First-principles data

| crystal | system | method | remark | result |
|---|---|---|---|---|
| amorphous InGaZnO4 | O atom (bonded to 2 Ga and 1 Zn; to 1 In, 1 Ga and 1 Zn without the defect; 3.45 Å from the defect) at interstitial H (charge -1; as a hydroxyl; nearest metals Ga at 2.4 Å, In at 2.5 Å, In at 2.7 Å, In at 2.9 Å and In at 3.1 Å) | r2SCAN | not checked against measurements; a learned potential made the glass; metals trap two of the electrons, and in HSE06 such forms are almost never as stable as charge +1; includes a lasting rearrangement of the glass; without the cell's charged background, about 0.2 eV higher per unit of positive charge; with the core hole its sign may differ | initial-state O 1s core-level binding energy shift relative to the O average in the defect-free film 0.55 eV; initial-state contribution to the O 1s binding energy shift, referenced to the same atom with no defect present 0.55 eV |
| amorphous indium-zinc oxide (1:3 In:Zn) | O atom (bonded to 2 In and 2 Zn; 2.84 Å from the defect) at an O vacancy holding one H (charge +1; as H on metal; the missing O was bonded to 4 Zn; nearest metals Zn at 1.7 Å, Zn at 2.0 Å, Zn at 2.4 Å, Zn at 2.6 Å and Zn at 3.4 Å) | r2SCAN | not checked against measurements; a learned potential made the glass; includes a lasting rearrangement of the glass; without the cell's charged background, about 0.2 eV higher per unit of positive charge; with the core hole its sign may differ | initial-state O 1s core-level binding energy shift relative to the O average in the defect-free film -0.05 eV; initial-state contribution to the O 1s binding energy shift, referenced to the same atom with no defect present 0.16 eV |
| amorphous In-Ga-Zn oxide (In:Ga:Zn = 1:4:1) | O atom (bonded to 1 In, 1 Ga and 1 Zn; 2.52 Å from the defect) at an O vacancy holding two H (charge 0; as two H on metals; the missing O was bonded to 3 Ga; nearest metals Ga at 1.8 Å, Ga at 2.0 Å, Ga at 2.4 Å, Ga at 2.8 Å and Zn at 3.2 Å) | r2SCAN | not checked against measurements; a learned potential made the glass; with the core hole its sign may differ | initial-state O 1s core-level binding energy shift relative to the O average in the defect-free film -0.56 eV; initial-state contribution to the O 1s binding energy shift, referenced to the same atom with no defect present -0.25 eV |
| slab of Al0.25Ga0.75N with SiO2-covered polar faces | model's only O atom bonded to two Si and one Ga in the amorphous SiO2 in a stack | PBEsol on HSE06 geometries | atoms' shifts narrowly missed their lab check; one small model of the interface | initial-state O 1s core-level shift relative to the mean line inside amorphous SiO2 1.19 eV |